single-layer MoS₂ with 2.9 adsorbed F atoms per nm², 1.40 nm² slab cell by r2SCAN+rVV10 (remark: a rebuilt layer, which a real surface needn't reach; from a provisional projection; its electronic state is in doubt) => mean Mo–S back-bond ICOHP on the unmodified surface (bonds that stay intact, surface Mo later lifted and bonded to 3 added F) -3.46 eV, mean ICOHP after surface treatment for the intact molybdenum–sulfur back bonds of a lifted surface Mo attached to 3 added F -5.88 eV